Q: What does r2SCAN give for the 11 O atoms (those within 4 Å of the defect) at an O vacancy holding one H (charge +1; as H on metal; the missing O was bonded to 3 In; nearest metals In at 1.9 Å, In at 2.1 Å, In at 2.3 Å, In at 3.1 Å and Ga at 3.3 Å) in amorphous In-Ga-Zn oxide (In:Ga:Zn = 2:1:1) (remark: not checked against measurements; a learned potential made the glass; without the cell's charged background, about 0.2 eV higher per unit of positive charge)?
A: The mean initial-state chemical shift in O 1s binding energy with respect to the same sites in the defect-free host is 0.23 eV.

Q: What does PBEsol ΔSCF on HSE06 geometries give for a Ge atom (bonded to 2 O at 1.75 to 2.04 Å and 2 Ge at 2.43 to 2.45 Å; 2.5 Å from the defect's centre; 1.0 Å into the Ge from the interface) at interstitial H (charge +1; 0.1 Å into the amorphous GeO2 from the interface) in a stack of GeO2 on Ge(001) (remark: atoms' shifts narrowly missed their lab check; one small model of the interface; a final state kept from drawing electrons into an empty level)?
A: The Ge 2p BE shift vs. the same atom without the defect is 0.59 eV, the contribution of initial-state effects to the germanium 2p XPS shift compared with the same atom without the defect is 0.74 eV and the screening part of the defect-induced Ge 2p core-level shift (same atom, with vs. without the defect) is -0.15 eV.

Q: What does PBEsol ΔSCF on r²SCAN+rVV10 geometries give for an O atom (in C2H3O2; bonded to C; accepting 2 H bonds from O) of the adsorbed product of the step OH* + AcOH → OAc* + H2O on anatase TiO<sub>2</sub>(001) hydroxylated to 4.7 terminal OH groups/nm² (coverage 0.78 per nm²) (remark: not checked against measurements; the real surface's full reconstruction is left out; the product may have lower forms)?
A: The chemical shift ΔE<sub>b</sub> of the oxygen 1s binding energy relative to oxygen bonded to carbon in AcOH vapour is -0.88 eV.

Task: estimate the HSE06 result for the Zr-Cu pair (Zr<sub>Si</sub>–Cu<sub>i</sub>) in α-quartz silicon(IV) oxide (charge 0, spin 1/2, about C1 symmetry, nucleus: Zr with 4 O at 1.93 to 2.00 Å and 1 Cu at 2.61 Å, part of the defect, 2.61 Å from the atom with the most spin) (remark: hardly checked against measurements for such a metal; this charge is never the stable one; the isotropic part lacks core polarization).
Answer: b(⁹¹Zr) (axial hf coupling, A∥ = a + 2b) -11.4 MHz

Task: estimate the r²SCAN+rVV10 result for the band of the bend of OH bonded to two Al (the 5th highest in wavenumber of 7 such; 2 modes per cell) at the reacting site before the step O-H* + (O)2MoF4* → (O)3MoF3* + HF (earlier: MoF6 binds at O-H and loses F as HF, then the grafted group loses F as HF to another O-H) on hydroxylated alpha-Al<sub>2</sub>O<sub>3</sub> (0001) carrying 15.3 × 10¹⁴ bridging OH/cm² (1.4 nm² cell) (remark: not checked against measurements; less sure, as it couples to atoms that were held).
Answer: IR intensity per cell with the field normal to the surface 27 km/mol

Task: estimate the RPBE//r²SCAN+rVV10 result for the reaction HBr(g) → Br(surface) + 1/2 H2(g) on Br-covered Mo(211) at a coverage of 16.5 Br atoms/nm², starting from the clean surface (0.97 nm² cell) (remark: r2SCAN+rVV10 missed its lab check; a rebuilt layer, which a real surface needn't reach; r2SCAN+rVV10's magnetism here may be an artefact).
Answer: mean ΔE<sub>rxn</sub> from zero up to this coverage -0.56 eV

Task: estimate the rev-vdW-DF2//r²SCAN+rVV10 result for the etch step (*N)2(*NH)SiF + HCl(g) → (*N)2SiClF···*NH2 (HCl adding across the Si-N back bond (to *NH)) on amorphous Si<sub>3</sub>N<sub>4</sub> substrate covered with NH<sub>2</sub> at 4.3 per nm² and NH at 4.3 per nm² (at the Si that starts bonded to F at 1.61, N at 1.70, N at 1.78 and N at 1.82 Å, 1.16 nm² cell) (remark: not checked against measurements; a proton is already shared or passed in the adsorbed state; one patch of a glass that a learned potential made; one site of one small amorphous model; the surface is metastable, as it has a lower form).
Answer: E<sub>ads</sub> = E(surface + reactant) − E(surface) − E(reactant) -1.09 eV

Task: estimate the r2SCAN result for RuSi (ruthenium monosilicide) (No. 221) (in biaxial tension in (111), equal strains in the plane, free along its normal) (remark: past the first instability in r2SCAN).
Answer: ε<sub>zz</sub> at ε<sub>xx</sub> = ε<sub>yy</sub> = 18% -7.7 %, ε<sub>zz</sub> at ε<sub>xx</sub> = ε<sub>yy</sub> = 20% -8.0 %, ε<sub>zz</sub> at ε<sub>xx</sub> = ε<sub>yy</sub> = 22% -8.3 %, ε<sub>zz</sub> at ε<sub>xx</sub> = ε<sub>yy</sub> = 24% -8.5 % and ε<sub>zz</sub> at ε<sub>xx</sub> = ε<sub>yy</sub> = 26% -8.7 %

Task: estimate the result of a mean-field microkinetic model on RPBE//rev-vdW-DF2 (worse than guessing on published processes) for thermal Rh ALD on Rh(100) (Rh(hfac)(CO)<sub>2</sub>/purge/HCOOH/purge) (doses: 10 Pa for 2 s then 100 Pa for 10 s, with 5 s purges, hfac: hexafluoroacetylacetonate) (remark: this model missed its lab check; the model has no sink for the precursor's carbon, so any that stays limits growth; no growth of Rh, with solid C favoured; that may be false, as this functional puts deposition too far uphill).
Answer: net GPC (Rh, 100 °C) 0.00 atoms/nm², net GPC (Rh, 200 °C) 0.00 atoms/nm² and net GPC (Rh, 300 °C) 0.00 atoms/nm²

Task: estimate the DD-PBE0 on HSE06 geometries result for the Cd-Ga pair (Cd<sub>Ga</sub>–Ga<sub>i</sub>) in wurtzite gallium mononitride (charge +1, spin 1/2, about Cs symmetry, nucleus: N with 4 Ga at 1.94 to 1.95 Å, 4.88 Å from the atom with the most spin) (remark: this charge is never the stable one).
Answer: ¹⁴N isotropic hyperfine coupling constant 3.97 MHz, ¹⁴N dipolar HFCC A<sub>dip</sub> (A∥ = A<sub>iso</sub> + 2A_dip) 0.35 MHz and atomic spin population (Voronoi partitioning) 0.008 electrons

Task: estimate the r²SCAN+rVV10 result for a gain peak (mostly the symmetric C-H stretch of CH3 bonded to C) in the infrared difference spectrum (after less before, reacting groups only, field normal to the surface, 20 cm-1 line width) of the step Pt(MeCp)Me3 → Pt(MeCp)Me2* + Me* on Ru(0001), with a quarter layer of O in hcp hollows (2×2) (1.0 nm² cell) (remark: such values missed their lab check in r2SCAN+rVV10; the product may have lower forms).
Answer: harmonic vibrational wavenumber ν̃ 3017 1/cm

Q: What does r²SCAN+rVV10//rev-vdW-DF2 give for the reaction HI* → H* + I* on Si-terminated TaSi2(10-12) precovered with 6.5 I per nm² (1.53 nm² cell) (remark: the same calculation in rev-vdW-DF2 missed its lab check on clean surfaces' barriers; the barrier may be too high, as the path starts above the reactants' lowest state; the layer rearranges into a higher form than its reference, and a lower one may exist; the search may have missed a lower arrangement of the layer)?
A: The E<sub>TS</sub> relative to the gas-phase reactant is 0.94 eV and the transition-state energy relative to that on the clean surface, both referenced to the gas phase is 1.24 eV.

Task: estimate the ωB97X-D3(BJ) result for O + In(CH<sub>3</sub>)<sub>3</sub> → OH + In(CH<sub>2</sub>)(CH<sub>3</sub>)<sub>2</sub> (abstraction, gas phase).
Answer: ΔS‡ for the triplet channel referenced to the isolated reactants (T = 298 K, p = 1 bar) -112.3 J/(mol K) and zero-point correction to the triplet barrier height measured from the separated reactants -15.2 kJ mol⁻¹

Q: What does harmonic transition-state theory on r²SCAN+rVV10//rev-vdW-DF2 give for the reaction Al(CH3CH(CH2)CH3)2(CH3O)* → Al(CH3CH(CH2)CH3)2* + CH3O* on Al-terminated D023-ZrAl3(110) (remark: the same calculation in rev-vdW-DF2 missed its lab check on barriers)?
A: The lg(k<sub>fwd</sub>/s⁻¹) at 200 °C is 4.6, the lg(k<sub>fwd</sub>/s⁻¹) at 300 °C is 6.1, the lg(k<sub>fwd</sub>/s⁻¹) at 400 °C is 7.2, the log10 of the site-normalized backward rate constant in s⁻¹ at unit coverages, 300 °C is 6.5 and the log10 γ at 300 °C, γ = reaction probability per gas-surface collision is 0.0.

Q: What does PBEsol on HSE06 geometries give for Au incorporated on the Ga sublattice (Au<sub>Ga</sub>) in zincblende gallium monophosphide (No. 216) (charge -1, spin 1/2, about Cs symmetry, nucleus: P with 4 Ga at 2.36 to 2.38 Å, 7.69 Å from the atom with the most spin, mean of 2 alike)?
A: The atomic spin population (Voronoi partitioning) is 0.025 electrons.

Task: estimate the HISS + one-dimensional multiphonon theory with HSE06 coupling result for the Ti-N pair (Ti<sub>Hf</sub>–N<sub>i</sub>) in monoclinic hafnium(IV) oxide (net spin 0 μB at charge -1 and 1 μB at charge -2, in a metastable form at charge -1) (remark: one charge is never the lowest (negative U); depends on where the coupling is taken; such values missed their lab check badly, and real capture can be far faster).
Answer: electron capture cross-section σ<sub>n</sub> at 300 K via direct multiphonon emission, defect charge q = -1 before capture 1.3e-19 cm²